| Compound | System | Method | Remark | Lower limit of the common logarithm of the Ru(0001)-to-Al2O3 uptake-rate ratio at 150 °C | Lower limit of the common logarithm of the Ru(0001)-to-Al2O3 uptake-rate ratio at 350 °C | Upper end of the range of log10(rate on Ru(0001) / rate on Al2O3) for uptake at 150 °C | Upper end of the range of log10(rate on Ru(0001) / rate on Al2O3) for uptake at 350 °C |
|---|---|---|---|---|---|---|---|
| bare Ru(0001) versus amorphous Al2O3 with 7.2 OH per nm² | initial uptake of isopropoxodimethylaluminium after the inhibitor acetic acid (100 Pa; a layer with a one-molecule gap in each cell wherever it stays), precursor at 10 Pa | transition-state theory on r2SCAN+rVV10 (no better than guessing on published processes) | this method missed its lab check on sticking probabilities; first steps on ideal surfaces, not a film's selectivity; one patch of a glass that a learned potential made; the limits are for a further step that takes 1 s or no time; the slab has a lower form; this approach missed its lab check on selectivity; uptake on Al2O3 may be too low; uptake on Ru(0001) may be too low | 0.0 | 4.0 | 7.1 | 6.2 |